the aqueous oxidation of the Ge-Ge bond of Ge(SiH3)2(OH)-GeH3 (a cluster model of SiGe) by HO2⁻ (3 further explicit waters, etchant at 1 mol/L, one-step oxidation) was studied in PBE0-D3(BJ)/SMD//B3LYP-D4 (remark: this method missed its lab check), where its complexation free energy at 25 °C (reactant complex minus separated reactants) equals 4.9 kJ mol⁻¹, its Gibbs energy of the transition state relative to the separated reactants (2 Ge-O bonds form, Ge-Ge breaks, O-O breaks and H transfer, 25 °C) equals 68.6 kJ/mol and its free energy of the product complex with respect to the isolated reactants at 25 °C equals -333.7 kJ mol⁻¹.
Within ωB97M-V/SMD//B3LYP-D4, Si–O bond cleavage in Si(OH)3-OSiH3 (a cluster model of SiO2) by OH⁻ in aqueous solution (no further explicit waters, etchant at 1 mol/L, associative path) (remark: this method missed its lab check; with so few waters the separated reactants lie too high, so the etchant seems too reactive) is found to have a complexation free energy at 25 °C (reactant complex minus separated reactants) of -52.4 kJ mol⁻¹, a free energy of the Si–O bond-forming transition state TS1 relative to the isolated reactants at 25 °C of 0.4 kJ mol⁻¹, a relative Gibbs energy of the intermediate adduct (25 °C, separated reactants taken as zero) of -45.5 kJ mol⁻¹, a ΔG(isolated reactants → transition state 2) for cleavage of the Si–O bond at 25 °C of -23.0 kJ mol⁻¹ and a free energy of the product complex with respect to the isolated reactants at 25 °C of -48.2 kJ mol⁻¹.
aqueous acid attack by H3O⁺ on cluster-modeled SiO2 (Si(OH)3-OSiF3) with hydrolytic Si-O bond rupture (microsolvated by 3 extra waters, 1 mol/L etchant, associative route) was studied in PBE0-D3(BJ)/SMD//B3LYP-D4 (remark: this method missed its lab check; probably too high, as the hydronium must stay beside the bond), where its complexation free energy at 25 °C (reactant complex minus separated reactants) equals 24.0 kJ mol⁻¹, its free energy of the Si–O bond-forming transition state TS1 relative to the isolated reactants at 25 °C equals 65.2 kJ mol⁻¹, its relative Gibbs energy of the intermediate adduct (25 °C, separated reactants taken as zero) equals 63.8 kJ mol⁻¹, its free-energy change from the separated reactants to the second transition state (Si–O bond scission accompanied by hydrogen transfer) at 25 °C equals 81.7 kJ mol⁻¹ and its free energy of the product complex with respect to the isolated reactants at 25 °C equals 43.5 kJ mol⁻¹.
the aqueous oxidation of the Si-Si bond of SiH(OH)-Si on an edge of a ten-atom cage cut from silicon and capped with H, as on a (100) face (a cluster model of silicon) by HO2⁻ (3 further explicit waters, etchant at 1 mol/L, multistep oxidation) was studied in LC-ωPBE-D3(BJ)/SMD//B3LYP-D4 (remark: this method missed its lab check), where its complexation free energy at 25 °C (reactant complex minus separated reactants) equals -15.5 kJ mol⁻¹, its free energy of the Si–O bond-forming transition state TS1 relative to the isolated reactants at 25 °C equals 28.8 kJ mol⁻¹, its relative Gibbs energy of the intermediate adduct (25 °C, separated reactants taken as zero) equals 3.2 kJ mol⁻¹, its free energy of the second transition state (Si–O bond forming, Si–Si and O–O bonds breaking, hydrogen transfer) with respect to the isolated reactants at 25 °C equals 32.2 kJ mol⁻¹ and its free energy of the product complex with respect to the isolated reactants at 25 °C equals -498.6 kJ mol⁻¹.
Within ωB97M-V/SMD//B3LYP-D4, the aqueous cleavage of the Si-Si bond of Si(OH)-Si under the dimer of a nine-atom cage cut from Si(100) and capped with H (a cluster model of silicon) by water (model with 3 extra explicit waters, reacting directly in pure water without forming an adduct) (remark: this method missed its lab check) is found to have a complexation free energy at 25 °C (reactant complex minus separated reactants) of 13.8 kJ mol⁻¹, a free energy of the first transition state (Si–O bond formation, Si–Si bond breaking and hydrogen transfer) with respect to the isolated reactants at 25 °C of 90.7 kJ mol⁻¹, a Gibbs free energy of the intermediate (bond cleaved, new group on the central atom) relative to the separated reactants at 25 °C of 82.5 kJ mol⁻¹, a TS2 free energy vs. free reactants (2 H transfers, 25 °C) of 85.1 kJ mol⁻¹ and a free energy of the product complex with respect to the isolated reactants at 25 °C of -76.9 kJ mol⁻¹.
the aqueous cleavage of the Si-Si bond of Si(SiH3)(SnH3)(OH)-SiH3 (a cluster model of SiGeSn) by F⁻ (3 further explicit waters, etchant at 1 mol/L, associative path) was studied in r2SCAN-D4/SMD//B3LYP-D4 (remark: this method missed its lab check), where its complexation free energy at 25 °C (reactant complex minus separated reactants) equals 14.1 kJ mol⁻¹, its free energy of the Si–F bond-forming transition state TS1 relative to the isolated reactants at 25 °C equals 36.4 kJ mol⁻¹, its relative Gibbs energy of intermediate 1 (adduct, 25 °C, separated reactants = 0) equals 14.2 kJ mol⁻¹, its ΔG(TS2, Si–Si cleavage) vs. separated reactants at 25 °C equals 74.5 kJ mol⁻¹, its ΔG(IM2) relative to isolated reactants (bond cleaved, new group on central atom, T = 25 °C) equals 56.1 kJ mol⁻¹ and its relative Gibbs energy of the third transition state (hydrogen transfer, 25 °C, separated reactants = 0) equals 48.6 kJ mol⁻¹.
Within ωB97M-V/C-PCM//B3LYP-D4, the Ge–H oxidation reaction between the germanium model cluster GeH(GeH3)2-H and H2O2 in water (extra explicit H2O: 6, etchant: 1 mol/L, mechanism: one-step oxidation) (remark: this method missed its lab check) is found to have a complexation free energy at 25 °C (reactant complex minus separated reactants) of 48.3 kJ mol⁻¹ and a free energy of the product complex with respect to the isolated reactants at 25 °C of -329.2 kJ mol⁻¹.
Within PBE0-D3(BJ)/SMD//B3LYP-D4, rupture of the silicon–oxygen bond of the low-k organosilicate model compound Si(CH3)3-OSiH3 by HCl in an aqueous medium (adduct-free direct pathway, 1 M etchant as a preformed complex, 3 added explicit waters) (remark: this method missed its lab check) is found to have a complexation free energy at 25 °C (reactant complex minus separated reactants) of 22.7 kJ mol⁻¹, a ΔG(TS) vs. isolated reactants at 25 °C (Si–Cl formation, Si–O scission, 2 H transfers) of 95.3 kJ mol⁻¹ and a free energy of the product complex with respect to the isolated reactants at 25 °C of 46.3 kJ mol⁻¹.
Within LC-ωPBE-D3(BJ)/SMD//B3LYP-D4, nucleophilic cleavage of the Ge–H bond in Ge(GeH3)2(OH)–H (a cluster model for Ge) by the F⁻ anion in aqueous media (adduct-free direct pathway, 1 M etchant, 3 added explicit waters) (remark: this method missed its lab check) is found to have a complexation free energy at 25 °C (reactant complex minus separated reactants) of 28.6 kJ mol⁻¹, a Gibbs free energy of the intermediate (bond cleaved, new group on the central atom) relative to the separated reactants at 25 °C of 151.3 kJ mol⁻¹, a G(TS2) − G(separated reactants) for H transfer at 25 °C of 151.0 kJ mol⁻¹ and a free energy of the product complex with respect to the isolated reactants at 25 °C of 44.8 kJ mol⁻¹.
Within ωB97M-V/SMD//B3LYP-D4, the aqueous-phase oxidation of GeHF2-SiH3 (a cluster representing SiGe) at the Ge-Si bond by the HO2⁻ ion (with 3 extra water molecules treated explicitly, 1 mol L⁻¹ etchant, oxidation via a multistep mechanism) (remark: this method missed its lab check) is found to have a complexation free energy at 25 °C (reactant complex minus separated reactants) of 11.2 kJ mol⁻¹, a relative Gibbs energy of intermediate 1 (adduct, 25 °C, separated reactants = 0) of -28.3 kJ mol⁻¹, a Gibbs energy of the second transition state relative to the separated reactants (Si-O forms, Ge-Si breaks and Ge-O breaks, 25 °C) of 20.4 kJ/mol, a free-energy change at 25 °C from the separated reactants to the second intermediate (in which the bond is broken and the site left vacant) of -58.9 kJ mol⁻¹, a Gibbs energy of the third transition state relative to the separated reactants (Ge-O forms and O-O breaks, 25 °C) of -8.8 kJ/mol and a free energy of the product complex with respect to the isolated reactants at 25 °C of -509.6 kJ mol⁻¹.
the reaction in water of the HF2⁻ anion with the silicon nitride model compound Si(NHSiH3)3-NH2 to break the Si–N bond (microsolvated by 3 extra waters, 1 mol/L etchant, associative route) was studied in LC-ωPBE-D3(BJ)/SMD//B3LYP-D4 (remark: this method missed its lab check), where its complexation free energy at 25 °C (reactant complex minus separated reactants) equals 16.2 kJ mol⁻¹, its free energy of the Si–F bond-forming transition state TS1 relative to the isolated reactants at 25 °C equals 40.5 kJ mol⁻¹, its relative Gibbs energy of the intermediate adduct (25 °C, separated reactants taken as zero) equals -26.9 kJ mol⁻¹, its ΔG(isolated reactants → transition state 2) for cleavage of the Si–N bond at 25 °C equals 4.2 kJ mol⁻¹ and its free energy of the product complex with respect to the isolated reactants at 25 °C equals -39.2 kJ mol⁻¹.
Within r2SCAN-D4/SMD//B3LYP-D4, aqueous Ge–Ge hydrolysis of the germanium model cluster GeH(GeH3)(OH)–GeH3 (model with 3 extra explicit waters, reacting directly in pure water without forming an adduct) (remark: this method missed its lab check) is found to have a complexation free energy at 25 °C (reactant complex minus separated reactants) of 9.2 kJ mol⁻¹, a Gibbs energy at 25 °C of transition state 1 (Ge–O formation with Ge–Ge scission) with respect to the infinitely separated reactants of 136.6 kJ mol⁻¹, a Gibbs free energy of the intermediate (bond cleaved, new group on the central atom) relative to the separated reactants at 25 °C of 119.4 kJ mol⁻¹ and a free energy of the product complex with respect to the isolated reactants at 25 °C of 14.2 kJ mol⁻¹.
Ge-H bond oxidation by aqueous HO2⁻ (SiGe cluster model GeH2(SiH3)-H) (extra explicit H2O: 3, etchant: 1 mol/L, mechanism: one-step oxidation) was studied in LC-ωPBE-D3(BJ)/SMD//B3LYP-D4 (remark: this method missed its lab check), where its complexation free energy at 25 °C (reactant complex minus separated reactants) equals 32.6 kJ mol⁻¹, its Gibbs energy of activation Δ‡G at 25 °C referenced to the separated reactants (Ge–O and H–O bond making, Ge–H and O–O bond breaking) equals 161.0 kJ mol⁻¹ and its free energy of the product complex with respect to the isolated reactants at 25 °C equals -334.8 kJ mol⁻¹.
Within LC-ωPBE-D3(BJ)/SMD//B3LYP-D4, the oxidation of the Si-Si bond in the silicon cluster model Si(OH)3-SiH3 by H2O2 in aqueous solution (with 3 extra water molecules treated explicitly, 1 mol L⁻¹ etchant, oxidation via a multistep mechanism) (remark: this method missed its lab check) is found to have a complexation free energy at 25 °C (reactant complex minus separated reactants) of 22.7 kJ mol⁻¹, a relative Gibbs energy of intermediate 1 (adduct, 25 °C, separated reactants = 0) of 77.9 kJ mol⁻¹, a relative Gibbs energy of the adduct INT2 (25 °C, separated reactants as zero) of 63.3 kJ mol⁻¹, a Gibbs energy of the third transition state relative to the separated reactants (Si-O forms, Si-Si breaks, O-O breaks and 2 H transfers, 25 °C) of 125.7 kJ/mol and a free energy of the product complex with respect to the isolated reactants at 25 °C of -523.5 kJ mol⁻¹.
the neutral hydrolysis of the Si(OH)2-Si backbond in water on an edge of the H-capped Si10 cage model of Si(100) (model with 3 extra explicit waters, reacting directly in pure water without forming an adduct) was studied in LC-ωPBE-D3(BJ)/SMD//B3LYP-D4 (remark: this method missed its lab check), where its complexation free energy at 25 °C (reactant complex minus separated reactants) equals 9.2 kJ mol⁻¹, its free energy of the first transition state (Si–O bond formation, Si–Si bond breaking and hydrogen transfer) with respect to the isolated reactants at 25 °C equals 81.8 kJ mol⁻¹, its Gibbs free energy of the intermediate (bond cleaved, new group on the central atom) relative to the separated reactants at 25 °C equals 74.2 kJ mol⁻¹, its TS2 free energy vs. free reactants (2 H transfers, 25 °C) equals 75.2 kJ mol⁻¹ and its free energy of the product complex with respect to the isolated reactants at 25 °C equals -69.7 kJ mol⁻¹.
Within LC-ωPBE-D3(BJ)/SMD//B3LYP-D4, Ge–Ge oxidation in GeH(GeH3)2–GeH3 (Ge cluster model) by CH3CO3H(aq) (extra explicit H2O: 3, etchant: 1 mol/L, mechanism: one-step oxidation) (remark: this method missed its lab check) is found to have a complexation free energy at 25 °C (reactant complex minus separated reactants) of 19.1 kJ mol⁻¹, a Gibbs energy of the transition state relative to the separated reactants (2 Ge-O bonds form, Ge-Ge breaks and O-O breaks, 25 °C) of 175.9 kJ/mol and a free energy of the product complex with respect to the isolated reactants at 25 °C of -325.2 kJ mol⁻¹.
the aqueous SiH2(SiH3)-H + OH⁻ reaction (Si-H cleavage, Si cluster model) (microsolvated by 3 extra waters, 1 mol/L etchant, associative route) was studied in r2SCAN-D4/SMD//B3LYP-D4 (remark: this method missed its lab check), where its complexation free energy at 25 °C (reactant complex minus separated reactants) equals 28.2 kJ mol⁻¹, its free energy of the Si–O bond-forming transition state TS1 relative to the isolated reactants at 25 °C equals 48.7 kJ mol⁻¹, its relative Gibbs energy of intermediate 1 (adduct, 25 °C, separated reactants = 0) equals 37.9 kJ mol⁻¹, its ΔG(isolated reactants → transition state 2) for cleavage of the Si–H bond at 25 °C equals 61.2 kJ mol⁻¹, its ΔG(IM2) relative to isolated reactants (bond cleaved, new group on central atom, T = 25 °C) equals 43.3 kJ mol⁻¹ and its free energy of the product complex with respect to the isolated reactants at 25 °C equals -63.1 kJ mol⁻¹.
Within r2SCAN-D4/SMD//B3LYP-D4, aqueous Ge–Ge bond scission in the Ge model cluster Ge(GeH3)2(OH)–GeH3 by HF (adduct-free direct pathway, 1 M etchant, 3 added explicit waters) (remark: this method missed its lab check) is found to have a complexation free energy at 25 °C (reactant complex minus separated reactants) of 12.4 kJ mol⁻¹, a Gibbs energy of the first transition state relative to the separated reactants (Ge-F forms, Ge-Ge breaks and 2 H transfers, 25 °C) of 130.8 kJ/mol, a Gibbs free energy of the intermediate (bond cleaved, new group on the central atom) relative to the separated reactants at 25 °C of 123.4 kJ mol⁻¹ and a free energy of the product complex with respect to the isolated reactants at 25 °C of 10.9 kJ mol⁻¹.
Within ωB97M-V/SMD//B3LYP-D4, the Si-N bond-breaking step for H-rich SiN_x:H or polysilazane (cluster model SiH2(NH2)-NHSiH3) reacting with the HF/H3O⁺ pair in water (1 M pre-complexed etchant, +3 explicit H2O, associative route) (remark: this method missed its lab check) is found to have a complexation free energy at 25 °C (reactant complex minus separated reactants) of -23.4 kJ mol⁻¹, a relative Gibbs energy of intermediate 1 (adduct, 25 °C, separated reactants = 0) of -27.6 kJ mol⁻¹, a TS2 free energy vs. free reactants (4 H transfers, 25 °C) of -8.3 kJ mol⁻¹, a relative Gibbs energy of the adduct INT2 (25 °C, separated reactants as zero) of -59.6 kJ mol⁻¹, a ΔG(TS3) vs. separated reactants (Si–F formation, H transfer, 25 °C) of -38.7 kJ mol⁻¹ and a ΔG(INT3, adduct) vs. separated reactants at 25 °C of -73.2 kJ mol⁻¹.
HF-induced Si–H bond breaking in the SiGe model cluster SiH(GeH3)F–H in water (microsolvated by 3 extra waters, 1 mol/L etchant, associative route) was studied in DLPNO-CCSD(T)/CBS//B3LYP-D4 plus ωB97M-V/SMD solvation (remark: this method missed its lab check), where its complexation free energy at 25 °C (reactant complex minus separated reactants) equals 33.1 kJ mol⁻¹, its free energy of the Si–F bond-forming transition state TS1 relative to the isolated reactants at 25 °C equals 43.4 kJ mol⁻¹, its relative Gibbs energy of the intermediate adduct (25 °C, separated reactants taken as zero) equals 37.1 kJ mol⁻¹, its free energy of the second transition state (Si–H bond breaking and hydrogen transfer) with respect to the isolated reactants at 25 °C equals 71.6 kJ mol⁻¹ and its free energy of the product complex with respect to the isolated reactants at 25 °C equals -65.4 kJ mol⁻¹.
Within PBE0-D3(BJ)/SMD//B3LYP-D4, the aqueous cleavage of the Si-O bond of Si(OH)3-OAl(OH)2(H2O) (a cluster model of a silicate of Al) by OH⁻ (3 further explicit waters, etchant at 1 mol/L, associative path) (remark: this method missed its lab check; includes the metal's uptake of water; the metal may hold too few waters; forms with a further bridge, which can be much lower, were left out) is found to have a complexation free energy at 25 °C (reactant complex minus separated reactants) of -78.2 kJ mol⁻¹, a ΔG_TS1 vs. isolated reactants (Si–O bond making plus 2 H transfers, T = 25 °C) of 35.6 kJ mol⁻¹, a relative Gibbs energy of the intermediate adduct (25 °C, separated reactants taken as zero) of -10.6 kJ mol⁻¹, a ΔG(isolated reactants → transition state 2) for cleavage of the Si–O bond at 25 °C of -8.0 kJ mol⁻¹ and a free energy of the product complex with respect to the isolated reactants at 25 °C of -54.1 kJ mol⁻¹.
Within r2SCAN-D4/SMD//B3LYP-D4, the aqueous cleavage of the Si-O bond of Si(CH3)3-OSiH3 (a cluster model of a low-k organosilicate) by HF2⁻ (3 further explicit waters, etchant at 1 mol/L, associative path) (remark: this method missed its lab check) is found to have a complexation free energy at 25 °C (reactant complex minus separated reactants) of 26.7 kJ mol⁻¹, a free energy of the Si–F bond-forming transition state TS1 relative to the isolated reactants at 25 °C of 85.2 kJ mol⁻¹, a relative Gibbs energy of the intermediate adduct (25 °C, separated reactants taken as zero) of 79.8 kJ mol⁻¹ and a free energy of the product complex with respect to the isolated reactants at 25 °C of 24.1 kJ mol⁻¹.
the aqueous cleavage of the Si-N bond of Si(OSi(OH)3)(OH)2-NHSiH3 (a cluster model of nitride with silica on it) by water (associative route in pure H₂O, 3 explicit waters in addition to the reactants) was studied in ωB97M-V/C-PCM//B3LYP-D4 (remark: this method missed its lab check), where its complexation free energy at 25 °C (reactant complex minus separated reactants) equals -1.0 kJ mol⁻¹, its free energy of the Si–O bond-forming transition state TS1 relative to the isolated reactants at 25 °C equals 73.6 kJ mol⁻¹, its relative Gibbs energy of intermediate 1 (adduct, 25 °C, separated reactants = 0) equals 79.5 kJ mol⁻¹, its relative Gibbs energy of the adduct INT2 (25 °C, separated reactants as zero) equals 18.3 kJ mol⁻¹, its relative Gibbs energy of TS3 (Si-N scission, 25 °C, separated reactants = 0) equals 19.9 kJ mol⁻¹ and its free energy of the product complex with respect to the isolated reactants at 25 °C equals -26.7 kJ mol⁻¹.
Within DLPNO-CCSD(T)/CBS//B3LYP-D4 plus ωB97M-V/SMD solvation, the Ge–H oxidation reaction between GeH3-H and H2O2 in water (extra explicit H2O: 3, etchant: 1 mol/L, mechanism: one-step oxidation) (remark: this method missed its lab check) is found to have a complexation free energy at 25 °C (reactant complex minus separated reactants) of 27.8 kJ mol⁻¹, a ΔG‡ vs separated reactants (Ge–O and H–O formation, Ge–H and O–O cleavage, transfer of 4 H, 25 °C) of 139.3 kJ mol⁻¹ and a free energy of the product complex with respect to the isolated reactants at 25 °C of -347.8 kJ mol⁻¹.
Within ωB97M-V/SMD//B3LYP-D4, the wet-chemical oxidation of the Ge-Si bond in native-oxide-capped SiGe (Ge(OSiH3)3-SiH3 cluster) by aqueous H2O2 (with 3 extra water molecules treated explicitly, 1 mol L⁻¹ etchant, oxidation via a multistep mechanism) (remark: this method missed its lab check) is found to have a complexation free energy at 25 °C (reactant complex minus separated reactants) of 26.2 kJ mol⁻¹, a Gibbs energy at 25 °C of intermediate 1 (bond not yet cleaved) with respect to the infinitely separated reactants of 68.1 kJ mol⁻¹, a ΔG(isolated reactants → transition state 2) for cleavage of the Ge–Si bond at 25 °C of 78.7 kJ mol⁻¹, a free-energy change at 25 °C from the separated reactants to the second intermediate (in which the bond is broken and the site left vacant) of 4.1 kJ mol⁻¹, a Gibbs energy of the third transition state relative to the separated reactants (Ge-O forms, O-O breaks and H transfer, 25 °C) of 59.8 kJ/mol and a free energy of the product complex with respect to the isolated reactants at 25 °C of -416.3 kJ mol⁻¹.
the aqueous cleavage of the Hf-O bond of Hf(OH)3-OAl(OH)2(H2O) (a cluster model of doped or mixed HfO2) by HCl (3 further explicit waters, etchant at 1 mol/L, its parts already together, a path on which the metal first binds the new group) was studied in PBE0-D3(BJ)/SMD//B3LYP-D4 (remark: this method missed its lab check; includes the metal's uptake of water; the metal may hold too few waters; forms with a further bridge, which can be much lower, were left out), where its complexation free energy at 25 °C (reactant complex minus separated reactants) equals -86.3 kJ mol⁻¹, its free energy of the Hf–Cl bond-forming transition state TS1 relative to the isolated reactants at 25 °C equals -51.1 kJ mol⁻¹, its Gibbs energy with respect to the infinitely separated reactants of the intermediate with the bond intact and a new group other than water coordinated to the metal at 25 °C equals -93.7 kJ mol⁻¹, its ΔG(isolated reactants → transition state 2) for cleavage of the Hf–O bond at 25 °C equals -35.6 kJ mol⁻¹ and its free energy of the product complex with respect to the isolated reactants at 25 °C equals -84.0 kJ mol⁻¹.
the rupture of the Si–O bond of Si(OH)3-OB(OH)2 (a molecular model of borosilicate glass) by the OH⁻ anion in water (microsolvated by 3 extra waters, 1 mol/L etchant, associative route) was studied in ωB97M-V/C-PCM//B3LYP-D4 (remark: this method missed its lab check), where its complexation free energy at 25 °C (reactant complex minus separated reactants) equals -34.2 kJ mol⁻¹, its G_rel of the Si–O bond-forming, H-transfer transition state TS1 (25 °C, zero at separated reactants) equals 25.3 kJ mol⁻¹, its relative Gibbs energy of the intermediate adduct (25 °C, separated reactants taken as zero) equals -8.3 kJ mol⁻¹, its ΔG(isolated reactants → transition state 2) for cleavage of the Si–O bond at 25 °C equals 9.4 kJ mol⁻¹ and its free energy of the product complex with respect to the isolated reactants at 25 °C equals -32.9 kJ mol⁻¹.
the wet-etch step in which aqueous HF2⁻ and NH4⁺ together break the Ge-O bond of the GeO2 model Ge(OH)3-OGe(OH)3 (1 M pre-complexed etchant, +3 explicit H2O, associative route) was studied in r2SCAN-D4/SMD//B3LYP-D4 (remark: this method missed its lab check), where its complexation free energy at 25 °C (reactant complex minus separated reactants) equals -3.1 kJ mol⁻¹, its free energy of the Ge–F bond-forming transition state TS1 relative to the isolated reactants at 25 °C equals 14.9 kJ mol⁻¹, its relative Gibbs energy of intermediate 1 (adduct, 25 °C, separated reactants = 0) equals -7.6 kJ mol⁻¹, its relative Gibbs energy of the adduct INT2 (25 °C, separated reactants as zero) equals -5.0 kJ mol⁻¹, its relative Gibbs energy of TS3 (Ge-O scission, 25 °C, separated reactants = 0) equals 6.7 kJ mol⁻¹ and its free energy of the product complex with respect to the isolated reactants at 25 °C equals 3.9 kJ mol⁻¹.
H3PO4-assisted water attack on Si(SiH3)3–F (molecular model of halogen-etched silicon) with Si–F bond rupture in aqueous solution (adduct-free direct pathway, 1 M etchant, 3 added explicit waters) was studied in ωB97M-V/C-PCM//B3LYP-D4 (remark: this method missed its lab check), where its complexation free energy at 25 °C (reactant complex minus separated reactants) equals 19.4 kJ mol⁻¹, its ΔG(TS) vs. isolated reactants at 25 °C (Si–O formation, Si–F scission, 4 H transfers) equals 83.2 kJ mol⁻¹ and its free energy of the product complex with respect to the isolated reactants at 25 °C equals 31.5 kJ mol⁻¹.
the aqueous cleavage of the Si-O bond of Si(CH3)3-OSi(OH)3 (a cluster model of a silylated oxide or low-k film) by H3PO4 (3 further explicit waters, etchant at 1 mol/L, direct path with no adduct) was studied in r2SCAN-D4/SMD//B3LYP-D4 (remark: this method missed its lab check), where its complexation free energy at 25 °C (reactant complex minus separated reactants) equals 6.9 kJ mol⁻¹, its Gibbs energy of the transition state relative to the separated reactants (Si-O forms, Si-O breaks and H transfer, 25 °C) equals 102.5 kJ/mol and its free energy of the product complex with respect to the isolated reactants at 25 °C equals 7.1 kJ mol⁻¹.
Within ωB97M-V/SMD//B3LYP-D4, the aqueous cleavage of the Ge-H bond of Ge(GeH3)2(SiH3)-H (a cluster model of SiGe) by HF2⁻ (3 further explicit waters, etchant at 1 mol/L, direct path with no adduct) (remark: this method missed its lab check) is found to have a complexation free energy at 25 °C (reactant complex minus separated reactants) of 26.1 kJ mol⁻¹, a free energy barrier measured from the isolated reactants at 25 °C for forming Ge–F and breaking Ge–H with H transfer of 134.3 kJ mol⁻¹ and a free energy of the product complex with respect to the isolated reactants at 25 °C of 24.8 kJ mol⁻¹.
the aqueous cleavage of the Si-O bond of Si(OH)-O at a corner of the prism Si6O9, on the edge between its two triangles, whose other corners bear H (a cluster model of SiO2) by HF2⁻ (microsolvated by 3 extra waters, 1 mol/L etchant, associative route) was studied in PBE0-D3(BJ)/SMD//B3LYP-D4 (remark: this method missed its lab check), where its complexation free energy at 25 °C (reactant complex minus separated reactants) equals 13.8 kJ mol⁻¹, its free energy of the Si–F bond-forming transition state TS1 relative to the isolated reactants at 25 °C equals 45.0 kJ mol⁻¹, its relative Gibbs energy of intermediate 1 (adduct, 25 °C, separated reactants = 0) equals 24.3 kJ mol⁻¹, its ΔG(TS2, Si–F formation + H transfer) vs. separated reactants at 25 °C equals 65.0 kJ mol⁻¹, its relative Gibbs energy of the adduct INT2 (25 °C, separated reactants as zero) equals 57.9 kJ mol⁻¹ and its free energy of the product complex with respect to the isolated reactants at 25 °C equals 8.3 kJ mol⁻¹.